Mg2Cd3SeTe4 (R3m) by vdW-DF2 → calculated band gap 0.6 eV
hexagonal Sc4GaC2Sb (P-6m2), in the unit cell of Sc4SnC2Sb by HSE → calculated band gap 0.0 eV